First-principles data

Calculations on rhombohedral ScKPBr in R3m, rhombohedral with DFT-HSE06 yield a calculated band gap of 3.08 eV.
With DFT-PBEsol, we obtain for monoclinic SnGaScMgN4 in Pm, monoclinic (+1.2% biaxial strain parallel to (100)) a calculated band gap of 1.18 eV.
With DFT-PBE, we obtain for Rb2KInF6 in Fm-3m (+1.2% biaxial strain in the (001) plane) a calculated band gap of 5.43 eV.
With PBE0, we obtain for tetragonal ZnAu2GeS4 in I-42m, tetragonal (at the lattice parameters of Au2ZnSnS4) a calculated band gap of 1.04 eV.
Calculations on zincblende aluminium arsenide in F-43m, cubic (at a pressure of 4 GPa) with HSE06@PBE yield a calculated band gap of 2.07 eV. When AlAs (F-43m) at ambient pressure is measured, the band gap is 2.16 eV (approximate).
Calculations on rhombohedral Al4NiPtRu2 in R-3m, rhombohedral with revTPSS yield a calculated band gap of 0.00 eV.
Calculations on tetragonal AlY2InN4 in P-4m2, tetragonal (uniaxial strain ε = +1% along [100]) with HSE06@PBE yield a calculated band gap of 1.20 eV.
With DFT (LDA), we obtain for PbTiNAs in P3m1 a calculated band gap of 0.00 eV.
With HSE06@PBE, we obtain for trigonal ZnCdS2 in P3m1, trigonal a calculated band gap of 2.31 eV.
With GW (G₀W₀@PBEsol), we obtain for hexagonal In2SeS in P-6m2, hexagonal a calculated band gap of 0.98 eV.
With DFT-PBEsol, we obtain for tetragonal HfGeO4 (hafnium germanate) in P-42_1m, tetragonal (+1.2% biaxial strain parallel to (001)) a calculated band gap of 2.39 eV.
Calculations on cubic NiTiLa2S6 in Fm-3m, cubic with DFT-PBE yield a calculated band gap of 0.00 eV.